DFT results

Crystal	Space group	Case	Method	Remark	Computed smallest valence-to-conduction band gap at the same k-point [eV]
rhombohedral BiSbSTe₂	R3m, no. 160	nanosheet, 3-layer	HSE06@PBE	-	0.603
(100) tetragonal ScTaO₄ surface	I4̄m2, no. 119	5.9 Å thick film	LDA	-	2.349
trigonal SnSSe	P3m1, no. 156	nanosheet, 3-layer	LDA	-	1.117
(010) monoclinic Na₂LaLuS₄ surface	C2/m, no. 12	6.1 Å thick film	PBE	-	1.866
(112̄0) rhombohedral YInTeSe surface	R3m, no. 160	4.2 Å thick film	LDA	-	1.674
NaLiSiH6	F-43m	-	HSE06@PBE	-	3.061
(010) orthorhombic Sr₃P₄ surface	Fdd2, no. 43	8.6 Å thick film	PBE0@PBE	-	2.402
(010) monoclinic Ge₂BiSbTe₅ surface	Cm, no. 8	12.3 Å thick film	HSE06	doubtful: differences from other cells or methods may come from unequal k-meshes, smearings or other settings	1.211